Simulation summary

We ran rev-vdW-DF2 on [Ir(cyclo-CCHCHCHCH)(CH<sub>2</sub>CHCHCH<sub>2</sub>)] adsorbed on the (100) surface of iridium (remark: an adsorbate's ring lies on the surface, and has nearly left its metal) and found that its net charge of the adsorbed species by Bader analysis is -0.21 e, its change in work function due to adsorption of one adsorbate per 1.86 nm² is -0.94 eV and its highest harmonic wavenumber of the adsorbate is 3116 cm⁻¹.

When cyclohexa-1,3-diene on Mo(110) bearing 1.8 preadsorbed CH<sub>2</sub>CHCHCH<sub>2</sub> per square nanometre (1.12 nm² cell, chd: 1,3-cyclohexadiene) is calculated with rev-vdW-DF2 (remark: the layer has a lower arrangement that the search missed), the net charge of the adsorbed species by Bader analysis is -1.09 e, the adsorbate-induced work function change is -0.32 eV and the highest harmonic wavenumber of the adsorbate is 3045 cm⁻¹.